DFT results

gas-phase dissociation LaCl3(SMe2)⁻ → LaCl2(SMe2) + Cl⁻
functional: ωB97M-V//ωB97X-D3(BJ)
remark: not checked against measurements
dissociation energy at 0 K: 2.82 eV